BaIn$_2$BiSb in P2/m / r2SCAN+rVV10 / volume 36.0 Å³/atom
MgZnGe$_2$As$_4$ in I-4, light: sun, lifetime: 1, gap: HSE06, bands: semilocal / HSE06, with r2SCAN's spin-orbit correction / calculated band gap in the cell 1.15 eV
RbBeSb in I4/mmm / r²SCAN / net moment 0.00 μB/atom
ZnGa(CN$_2$)N in P222$_1$ / r2SCAN+rVV10 / net moment 0.00 μB/atom
PtGaTaTe$_5$ in P31m / r2SCAN+rVV10 / energy of formation -0.38 eV/atom
FeNi$_3$Ge$_4$(111) surface in Pm / r²SCAN / surface energy 1.41 J/m2
Ru$_2$VO$_5$ in C2/c / r2SCAN+U / calculated band gap 0.00 eV
Bi-V, NM calculation / r2SCAN+rVV10 / density 11.35 g/cm³ / cohesive energy 2.34 eV/atom / states at Fermi level 0.62 per eV per atom; vs experiment: Bi (A7, R-3m): density = 9.8 g/cm³ (293 K); Bi (R-3m): cohesive energy = 209.6 kJ/mol (sublimation enthalpy to atoms)
FeTa$_2$Te$_6$ in P4/mmm / r2SCAN+rVV10 (remark: the magnetic order is undecided) / net moment 0.35 μB/atom
Ni$_2$VGa(111) surface in Fm-3m, NM calculation / r²SCAN / surface energy 2.10 J/m2
CsAgI$_2$ in Cmcm / HSE06 / calculated band gap 3.22 eV
CrMn$_3$Al$_2$B$_4$ in Pmm2 / PBEsol / calculated band gap 0.00 eV
Li3Ag2Al5S10 in Pna21 / r2SCANh / calculated least direct gap 3.99 eV / density 2.81 g/cm³ / energy above competing phases 3 meV/atom
Ag$_4$WO$_5$ in C2/m / HSE06 / volume 15.8 Å³/atom
Sn$_3$NbTe$_5$ in P312 / r2SCAN+rVV10 / volume 32.0 Å³/atom
ZrTaV2Se6 in P3 / r2SCAN+rVV10 / energy of formation -1.13 eV/atom
BiTeF in P3m1 / r²SCAN / calculated least direct gap 1.52 eV / calculated band gap with spin-orbit coupling 0.59 eV
PdPtZn2 in I4/mmm / the RPA on a reaction (on r2SCAN's orbitals) / energy to give off solid Zn by the RPA 1.04 eV per Zn atom
Cu$_8$Al$_2$O$_7$ in R-3m, NM calculation / r²SCAN / energy of formation -1.26 eV/atom
cubic spinel CdCr$_2$O$_4$ / r2SCAN+U / density 5.81 g/cm³ / energy above competing phases -42 meV/atom; vs experiment: density = 5.79 g/cm³ (cubic, 290 K)
BaV2O2F8 in P2 / a learned potential, harmonic, on a structure that the potential relaxed and DFT didn't / lowest optical phonon at Γ (negative if imaginary) by a learned potential -57 cm⁻¹ / highest phonon at Γ without the LO shift by a learned potential 1093 cm⁻¹ / lowest phonon among the waves that double the cell (negative if imaginary) by a learned potential -57 cm⁻¹ / most imaginary phonon (negative, or 0 if there is none) by a learned potential -57 cm⁻¹ / top of the phonon spectrum by a learned potential 1093 cm⁻¹
K$_{15}$Zr$_8$ClO$_{24}$ in P1, start: r²SCAN / GW (G0W0@r2SCAN) / calculated band gap 5.28 eV
TiTaOs$_8$ in Pm / r²SCAN / bulk modulus 348 GPa
Zr$_2$TiB$_2$ in P4/mbm / r²SCAN / volume 14.3 Å³/atom
Sr$_2$SmMgN$_3$ in P2$_1$ / r²SCAN / volume 17.8 Å³/atom
V$_4$MnFe$_3$(118) surface in P4/mmm / r²SCAN / work function 4.04 eV
Y$_2$Re$_2$O$_7$ in Fd-3m / r²SCAN / volume 12.2 Å³/atom
Y$_2$ZnRuO$_6$ in P2$_1$ / r²SCAN / largest atomic moment 1.14 μB / magnetisation 0.00 T / lead of parallel spins over the best other order -20 meV per magnetic atom
ScCoPdSn in P4/nmm, double counting: fixed, bands: r2scan, kelvin: 600 / r2SCAN+DMFT at 600 K with a fixed double counting / magnetic ions' share of the states at the poorer edge of the gap by DMFT, taken as 0 if there is no gap or a wide band sets it 0.00 %
antiperovskite Co$_3$ZnC / PBEsol / energy of formation -0.07 eV/atom
Cd2TiF6 in R-3 / r2SCAN+U / calculated band gap 2.58 eV
TiW$_3$ in Fm-3m / r²SCAN / volume 15.8 Å³/atom